Simulation summary

With PBE+U, we obtain for a neutral oxygen vacancy (Vac_O) (site 1 of 5) in VNbO5 (Cc, no. 9) (28-site supercell) (remark: doubtful) a theoretical largest energy gap near the Fermi level of 0.698 eV.

With DFT (LDA), we obtain for SnSiGe2(11-20) surface (P3m1, no. 156) (6.2 Å thick hydrogen-passivated film) (remark: doubtful: it includes the strain energy of another functional's geometry) an E_surf with the bulk solid and H2 molecules as reference states of 0.092 J/m^2.

Calculations on a 2D slab of MoSeTe (R3m, no. 160) (1 ML) with DFT (LDA) (remark: doubtful) yield a valence band maximum below the vacuum level of 5.0 eV.

Calculations on monoclinic ZrO2(010) surface (P21/c, no. 14) (7.9 Å thick layer) with rigid-ion Morse (force field) yield a surface energy γ of 3.8 J/m^2. When ZrO2 (monoclinic, P21/c) is measured, the mean surface energy is 1.9 J/m² (surface enthalpy, derived from calorimetric data).